DFT results

When the hexagonal Nb2AlC(0001)/trigonal SrSb2O6(10-11) interface, lattice match 3 is calculated with r2SCAN+rVV10 with HSE06 band edges (remark: this method failed a lab check: a barrier's change between two metals on one substrate), the Schottky barrier height for electrons is 0.779 eV and the Schottky barrier height for holes is 4.08 eV. We ran r2SCAN+rVV10 with HSE06 band edges on a Pt(001)/BaO(001) stack and found that its Schottky barrier height for electrons is 1.43 eV. We ran r2SCAN with HSE06 band edges on the ZrN/Si(100) interface (remark: this method failed a lab check: a barrier's change between two nitrides or other such compounds on Si or Ge) and found that its Schottky barrier height for electrons is 0.323 eV and its Schottky barrier height for holes is 0.796 eV. We ran r2SCAN+rVV10 with HSE06 band edges on monolayer BiOI on Cu(100) (remark: this method failed a lab check: a barrier's change between two contacts, against spectra) and found that its Schottky barrier height for electrons is -0.542 eV and its Schottky barrier height for holes is 2.60 eV. We ran r2SCAN+rVV10 with HSE06 band edges on the tetragonal CoPt(001)/trigonal HfS2(0001) interface (remark: this method failed a lab check: a barrier's change between two metals on one substrate) and found that its Schottky barrier height for electrons is 0.228 eV and its Schottky barrier height for holes is 1.62 eV. We ran r2SCAN with HSE06 band edges on the SrGe/Si(111) interface and found that its Schottky barrier height for electrons is 0.687 eV and its Schottky barrier height for holes is 0.432 eV. We ran r2SCAN+rVV10 with HSE06 band edges on the rhombohedral Bi4Se3(0001)/trigonal MgCl2(0001) interface (remark: this method failed a lab check: a barrier's change between two metals on one substrate) and found that its Schottky barrier height for electrons is 2.08 eV and its Schottky barrier height for holes is 4.92 eV. When the tetragonal Ta5Si3(110)/orthorhombic Rb2S3(110) interface is calculated with r2SCAN+rVV10 with HSE06 band edges (remark: this method failed a lab check: a barrier's change between two metals on one substrate), the Schottky barrier height for electrons is 1.84 eV and the Schottky barrier height for holes is 0.558 eV. When the Pt2Si/InP(110) interface is calculated with r2SCAN with HSE06 band edges (remark: this method failed a lab check: a barrier's change between two contacts on one III–V crystal; this method failed a lab check: a barrier's change between two nitrides or other such compounds on Si or Ge), the Schottky barrier height for electrons is 0.292 eV and the Schottky barrier height for holes is 1.04 eV. When the rhombohedral Bi3Se4(0001)/α-CaF2(111) interface, lattice match 2 is calculated with r2SCAN+rVV10 with HSE06 band edges (remark: this method failed a lab check: a barrier's change between two metals on one substrate), the Schottky barrier height for electrons is 4.45 eV and the Schottky barrier height for holes is 5.05 eV. When the body-centered cubic Nb(110)/orthorhombic Ag2GeO3(011) interface is calculated with r2SCAN+rVV10 with HSE06 band edges (remark: this method failed a lab check: a barrier's change between two metals on one substrate), the Schottky barrier height for electrons is 0.0199 eV and the Schottky barrier height for holes is 1.22 eV. We ran r2SCAN+rVV10 with HSE06 band edges on In(101) on PbWO4(001) (scheelite structure) and found that its Schottky barrier height for electrons is 0.914 eV. We ran r2SCAN+rVV10 with HSE06 band edges on the C49 ZrSi2(010)/trigonal GeO2(10-11) interface, lattice match 2 (remark: this method failed a lab check: a barrier's change between two metals on one substrate) and found that its Schottky barrier height for electrons is 0.512 eV and its Schottky barrier height for holes is 4.92 eV. We ran r2SCAN+rVV10 with HSE06 band edges on the hexagonal AuSn(0001)/rhombohedral KPrO2(10-14) interface, lattice match 3 (remark: this method failed a lab check: a barrier's change between two metals on one substrate; 4f levels left out) and found that its Schottky barrier height for electrons is 2.45 eV and its Schottky barrier height for holes is 2.58 eV. We ran r2SCAN+rVV10 with HSE06 band edges on Pm-3m RuAl(110) on Ia-3 Y2O3(110) (remark: this method failed a lab check: a barrier's change between two metals on one substrate) and found that its Schottky barrier height for electrons is 2.16 eV and its Schottky barrier height for holes is 3.52 eV. When the cubic TiN(100)/orthorhombic BaZnF4(110) interface, lattice match 2 is calculated with r2SCAN+rVV10 with HSE06 band edges (remark: this method failed a lab check: a barrier's change between two metals on one substrate), the Schottky barrier height for electrons is 1.37 eV and the Schottky barrier height for holes is 5.80 eV.